Calculated properties

DFT-HSE06 run on Ir3Cu2 [R-3m], (10-11) surface, 6.9-Å-thick slab finished: density of states within about 0.2 eV of the Fermi level = 0.525 states/eV per atom
DFT-HSE06 run on Nb2Mo3 [R-3m] finished: density of states within about 0.2 eV of the Fermi level = 0.429 states/eV per atom
HISS run on TiTe [P4/nmm], two-dimensional (2D) nanosheet, 3-layer-thick film finished: density of states within about 0.2 eV of the Fermi level = 0.399 states/eV per atom
mBEEF run on RuPtNi2 [P4/mmm] finished: density of states within about 0.2 eV of the Fermi level = 0.881 states/eV per atom
vdW-DF3-opt1 run on BaPtIn3 [P4/nmm] (remark: doubtful) finished: density of states within about 0.2 eV of the Fermi level = 0.610 states/eV per atom
DFT-PBEsol run on Ta2VFe [P4/mmm] finished: density of states within about 0.2 eV of the Fermi level = 0.667 states/eV per atom, mean Fermi velocity = 3.986 10⁵ m/s, spin polarisation near the Fermi level = 11.23 %, shear modulus (Hill average) = 88.11 GPa, Young's modulus (Hill average) = 234.0 GPa, elastic constant C11 = 354.6 GPa
DFT (LDA) run on LaCoC [P2_1/c], (010) surface, 9.4-Å-thick slab finished: density of states within about 0.2 eV of the Fermi level = 0.562 states/eV per atom
DFT-PBEsol run on IrCu8 [I4/mmm], (100) surface, 7.6-Å-thick slab finished: density of states within about 0.2 eV of the Fermi level = 0.483 states/eV per atom
DFT-r2SCAN run on PdFeOTe [P4/nmm], (101) surface, 7.0 Å film (remark: doubtful: this method may have relaxed the cell to another structure than the given one) finished: density of states within about 0.2 eV of the Fermi level = 0.415 states/eV per atom, spin polarisation near the Fermi level = -22.99 %, largest spin moment on one atom = 3.655 μB
DFT (LDA) run on gamma-SrRh2As2, (100) surface, 8.1-Å-thick slab finished: density of states within about 0.2 eV of the Fermi level = 0.370 states/eV per atom
DFT-HSE06 run on Heusler MgNi2Sb, (110) surface, 8.6-Å-thick slab (remark: doubtful) finished: density of states within about 0.2 eV of the Fermi level = 0.327 states/eV per atom
N12 run on TiMo6 [Fmmm], (001) surface, 15.4-Å-thick slab finished: density of states within about 0.2 eV of the Fermi level = 0.845 states/eV per atom
HSEsol run on SrCuZn3 [Cmcm] finished: density of states within about 0.2 eV of the Fermi level = 0.469 states/eV per atom
DFT-PBEsol run on Y2Ge3 [Immm], (001) surface, 8.3-Å-thick slab finished: density of states within about 0.2 eV of the Fermi level = 0.593 states/eV per atom
DFT (LDA) run on HfTaNiSi2 [C2/m], (010) surface, 5.7-Å-thick slab finished: density of states within about 0.2 eV of the Fermi level = 0.840 states/eV per atom
DFT-PBEsol run on YPtAu2 [I4/mmm], (100) surface, 6.1-Å-thick slab finished: density of states within about 0.2 eV of the Fermi level = 0.610 states/eV per atom
DFT-r2SCAN run on Au3InGaSb [P2_1/m], (001) surface, 8.1-Å-thick slab finished: density of states within about 0.2 eV of the Fermi level = 0.325 states/eV per atom
r²SCAN+rVV10 run on Y2Ni2Te [P-6m2], (11-20) surface, 8.0-Å-thick slab finished: density of states within about 0.2 eV of the Fermi level = 0.718 states/eV per atom
DFT-PBEsol run on HfMnIr2 [Fm-3m], (110) surface, 6.7 Å film finished: density of states within about 0.2 eV of the Fermi level = 0.813 states/eV per atom, spin polarisation near the Fermi level = 30.45 %, largest spin moment on one atom = 3.874 μB
DFT-r2SCAN run on Pt2Ni5Ga2 [C2/m], (001) surface, 11.0-Å-thick slab finished: density of states within about 0.2 eV of the Fermi level = 1.338 states/eV per atom
DFT-r2SCAN run on AgCu2Sn4 [R-3m] (remark: doubtful) finished: density of states within about 0.2 eV of the Fermi level = 0.397 states/eV per atom
DFT-r2SCAN run on Sc4SiPS2 [I-4m2], (100) surface, 7.9-Å-thick slab (remark: doubtful) finished: density of states within about 0.2 eV of the Fermi level = 0.280 states/eV per atom
HSE12 run on TaNbCo [Fmmm] finished: density of states within about 0.2 eV of the Fermi level = 0.523 states/eV per atom
BEEF-vdW run on Fe4Ni [R-3m], (10-11) surface, 4.2-Å-thick slab finished: density of states within about 0.2 eV of the Fermi level = 1.084 states/eV per atom, spin polarisation near the Fermi level = -71.21 %, largest spin moment on one atom = 2.848 μB
HISS run on MoCo3Ni4 [I4/mmm] finished: density of states within about 0.2 eV of the Fermi level = 0.317 states/eV per atom, spin polarisation near the Fermi level = -38.89 %, largest spin moment on one atom = 2.233 μB
r²SCAN+SOC run on V3Mo2 [R-3m] finished: density of states within about 0.2 eV of the Fermi level = 0.833 states/eV per atom
DFT-r2SCAN run on Zr3VIn2C2 [P3m1] finished: density of states within about 0.2 eV of the Fermi level = 0.377 states/eV per atom
DFT-HSE06 run on LaSnO, (100)-oriented slab, ~10 Å thick, indexed on the ordered crystal's axes, outermost La replaced by Gd (remark: doubtful) finished: density of states within about 0.2 eV of the Fermi level = 0.176 states/eV per atom
DFT-PBEsol run on Sc6FeSe2 [P-62m], (10-10) surface, 6.3-Å-thick slab finished: density of states within about 0.2 eV of the Fermi level = 1.209 states/eV per atom
DFT-r2SCAN run on HfTiNi2 [P21/m] finished: density of states within about 0.2 eV of the Fermi level = 0.609 states/eV per atom
PBEsol+SOC run on EuZn2Sn2 [P4/nmm] finished: density of states within about 0.2 eV of the Fermi level = 0.544 states/eV per atom, largest spin moment on one atom = 6.559 μB, largest orbital moment on one atom, in size = 0.223 μB
DFT-HSE06 run on Zr2NbPd [P4/mmm] finished: density of states within about 0.2 eV of the Fermi level = 0.664 states/eV per atom, mean Fermi velocity = 4.751 10⁵ m/s